[r2SCAN] Br6 Co1 Cs2 Sc1 (P-3m1): cell parameter a = 7.717 Å, c lattice constant = 6.204 Å
[r2SCAN] LaAs2 (lanthanum diarsenide) (P2_1/c): cell parameter a = 4.259 Å, cell parameter along the b axis = 6.980 Å, c lattice constant = 10.73 Å, ρ_calc = 6.276 g/cm3, average nearest-neighbor distance ⟨dNN⟩ = 2.668 Å, lattice parameter β (conventional cell) = 106.6 degrees; vs experiment: LaAs2 (high-temperature LaAs2 type (above 750 C), C2/c): density = 6.389 g/cm³ (B2/b setting, gamma = 135.16 deg, X-ray diffraction)
[r2SCAN] BaCa2MgSe4 (Cmcm), Br substituting for Se (next to 4 Ca), 1 in 16: cell parameter a = 4.289 Å, cell parameter along the b axis = 14.36 Å, c lattice constant = 14.70 Å, average bond length at the dopant site (4 nearest neighbors) = 3.057 Å, change in cell volume per atom = 0.004 %
[r2SCAN] Cu6 Pd1 Zn1 (P-6m2), Sn substituting for Zn, on 1 of 6 sublattice sites: cell parameter a = 5.189 Å, c lattice constant = 4.232 Å, average bond length at the dopant site (12 nearest neighbors) = 2.669 Å, change in cell volume per atom = 1.295 %
[r2SCAN] BaIrO5 (P-1): cell parameter a = 4.835 Å, cell parameter along the b axis = 5.978 Å, c lattice constant = 6.883 Å
[r2SCAN] Ge7 S2 Se3 Te2 (Cm), Bi substituting for Te (site 2 of 2), on 1 of 6 sublattice sites: cell parameter a = 7.914 Å, cell parameter along the b axis = 3.916 Å, c lattice constant = 22.57 Å, average bond length at the dopant site (6 nearest neighbors) = 3.001 Å, change in cell volume per atom = 1.397 %
[PBEsol] Co2 Ga1 Ti1 (Fm-3m), Cu substituting for Co, on 1 of 16 sublattice sites: cell parameter a = 5.763 Å, average bond length at the dopant site (8 nearest neighbors) = 2.513 Å, change in cell volume per atom = 0.529 %
[r2SCAN] Cs2 Ga1 Li3 O4 (Ibam), Ni substituting for Li (site 2 of 2), on 1 of 12 sublattice sites: cell parameter a = 5.043 Å, cell parameter along the b axis = 10.06 Å, c lattice constant = 11.83 Å, average bond length at the dopant site (4 nearest neighbors) = 2.082 Å, change in cell volume per atom = 0.997 %
[r2SCAN] In2 Pt1 (Fm-3m): cell parameter a = 6.404 Å; vs experiment: a = 6.36 Å (CaF2 type)
[PBEsol] As1 Mg1 P1 Si1, (010)-oriented film, film thickness ca. 8 Å, Miller indices {110} referred to the underlying tetragonal lattice: cell parameter a = 6.556 Å, cell parameter along the b axis = 6.653 Å, average nearest-neighbor distance ⟨dNN⟩ = 2.339 Å, out-of-plane distance between the outermost atoms = 7.069 Å
[r2SCAN] TaPt5 (C2/m): cell parameter a = 8.987 Å, cell parameter along the b axis = 3.900 Å, c lattice constant = 5.625 Å, ρ_calc = 20.62 g/cm3, average nearest-neighbor distance ⟨dNN⟩ = 2.741 Å, lattice parameter β (conventional cell) = 109.2 degrees
[r2SCAN] Au1 K2 Sb1 (Cmcm), Mg substituting for Au, on 1 of 8 sublattice sites: cell parameter a = 10.48 Å, cell parameter along the b axis = 8.094 Å, c lattice constant = 6.419 Å, average bond length at the dopant site (2 nearest neighbors) = 2.751 Å, change in cell volume per atom = 0.099 %
[r2SCAN] Cd2 In1 O6 Sb1 (R3), Zn substituting for Cd (3-fold site), on 1 of 6 sublattice sites: cell parameter a = 5.506 Å, c lattice constant = 14.20 Å, average bond length at the dopant site (3 nearest neighbors) = 2.058 Å, change in cell volume per atom = -1.339 %
[r2SCAN] B2 C1 Rh2 Th1 (I4/mmm), S substituting for B, on 1 of 10 sublattice sites: cell parameter a = 3.856 Å, c lattice constant = 10.45 Å, mean nearest-neighbor distance dNN of the dopant site = 1.664 Å, change in cell volume per atom = 1.760 %
[r2SCAN] Ca1 La4 Se5 (I4/m): cell parameter a = 9.599 Å, c lattice constant = 6.082 Å
[r2SCAN] Nb1 Pd1 Ti1 Zn1 (P4mm): cell parameter a = 2.825 Å, c lattice constant = 7.912 Å, ρ_calc = 8.222 g/cm3, average nearest-neighbor distance ⟨dNN⟩ = 2.722 Å, minimum nearest-neighbour distance = 2.654 Å
[r2SCAN] Hg7 S1 Te6 (I-4m2): cell parameter a = 4.600 Å, c lattice constant = 45.04 Å
[PBEsol] ferroelectric LiTaO3 (R3c), Rh substituting for Li, 1 in 8: cell parameter a = 5.142 Å, c lattice constant = 13.90 Å, average bond length at the dopant site (6 nearest neighbors) = 2.255 Å, change in cell volume per atom = 1.084 %
[r2SCAN] Au2 In1 Zr3 (P4/mmm), Hf substituting for Zr (next to 4 Au, 4 In and 4 Zr), on 1 of 12 sublattice sites: cell parameter a = 3.135 Å, c lattice constant = 12.40 Å, average bond length at the dopant site (12 nearest neighbors) = 3.071 Å, change in cell volume per atom = -0.205 %
[r2SCAN] YGe (C2/c): cell parameter a = 5.826 Å, cell parameter along the b axis = 5.826 Å, c lattice constant = 11.15 Å
[r2SCAN] Ca1 Cu1 La1 Pd1 (Amm2), Y substituting for La, on 1 of 6 sublattice sites: cell parameter a = 4.400 Å, cell parameter along the b axis = 4.015 Å, c lattice constant = 10.95 Å, average bond length at the dopant site (7 nearest neighbors) = 3.023 Å, change in cell volume per atom = -1.325 %
[r2SCAN] Co1 Ni1 Sb2 Zr2 (Fdd2): cell parameter a = 8.613 Å, cell parameter along the b axis = 8.614 Å, c lattice constant = 12.18 Å
[r2SCAN] Ba4MgAg2 (P63/mmc): cell parameter a = 6.030 Å, c lattice constant = 17.88 Å
[r2SCAN+D3(BJ)] S4 Sn1 Te1 (Pmn2_1), Bi substituting for Te, on 1 of 4 sublattice sites: cell parameter a = 3.722 Å, cell parameter along the b axis = 6.515 Å, c lattice constant = 11.87 Å, average bond length at the dopant site (6 nearest neighbors) = 2.735 Å, change in cell volume per atom = 0.353 %
[HSE06] GeSi2 (Pmna): cell parameter a = 3.898 Å, cell parameter along the b axis = 11.70 Å, c lattice constant = 5.500 Å, ρ_calc = 3.410 g/cm3, average nearest-neighbor distance ⟨dNN⟩ = 2.370 Å, minimum pair distance r_min (H atoms omitted) = 2.356 Å
[r2SCAN] Ni4 Sc1 Zn1 (F-43m): cell parameter a = 6.686 Å
[PBEsol] As2 La1 Zn1, (100)-oriented film, ~8 Å thick, indexed on the ordered crystal's axes: cell parameter a = 4.068 Å, cell parameter along the b axis = 10.22 Å, average nearest-neighbor distance ⟨dNN⟩ = 2.620 Å, out-of-plane distance between the outermost atoms = 6.958 Å
[r2SCAN] Pd1 Rb2 Se2 (Immm), Cs substituting for Rb, on 1 of 16 sublattice sites: cell parameter a = 3.810 Å, cell parameter along the b axis = 7.682 Å, c lattice constant = 10.19 Å, average bond length at the dopant site (17 nearest neighbors) = 3.926 Å, change in cell volume per atom = 0.714 %
[r2SCAN] A15 V3Co, Rh substituting for Co, on 1 of 8 sublattice sites: cell parameter a = 4.633 Å, average bond length at the dopant site (12 nearest neighbors) = 2.627 Å, change in cell volume per atom = 1.149 %
[r2SCAN] SrCaPd4In2 (P-6m2): cell parameter a = 4.603 Å, c lattice constant = 9.612 Å
[r2SCAN] Au3 Ba2 Si1 (Pmm2): cell parameter a = 4.558 Å, cell parameter along the b axis = 4.592 Å, c lattice constant = 7.996 Å
[r2SCAN] Ge1 Pd2 Sc2 (C2/c), Au substituting for Pd, on 1 of 12 sublattice sites: cell parameter a = 9.183 Å, cell parameter along the b axis = 5.823 Å, c lattice constant = 7.076 Å, average bond length at the dopant site (11 nearest neighbors) = 2.882 Å, change in cell volume per atom = 0.500 %